Computed values

compound & space group & case & method & n-type Seebeck coefficient S (CRTA, n = 10²⁰ cm⁻³, T = 600 K) [uV/K] & electron conductivity effective mass m*$_{c}$ (n = 10²⁰ cm⁻³, T = 600 K) [m₀] & complexity factor (n-type, 10²⁰ carriers/cm³, 600 K) & (S²σ)_max for electron doping (CRTA, τ = 10 fs, T = 600 K) [μW/(cm K²)] & best-axis power factor S²σ at optimal electron doping at 600 K for a relaxation time of 10 fs [μW/(cm K²)] & n-type power factor anisotropy at 600 K (best-axis peak over worst-axis value at the same doping) \\
\hline
Bi$_{2}$SnTe$_{4}$ & R$\bar{3}$m & temperature: 600, bands: hse06, doping: 20 & Boltzmann transport at a constant relaxation time (r²SCAN's bands fitted to HSE06's, with spin-orbit coupling) & -126 & 0.31 & 2.7 & 16.0 & 41.3 & 1.2 \\
Pb2SeS & R-3m & temperature: 600, bands: hse06, doping: 20 & Boltzmann transport at a constant relaxation time (r²SCAN's bands fitted to HSE06's, with spin-orbit coupling) & -98 & 0.18 & 3.1 & 15.1 & 15.2 & 1.0 \\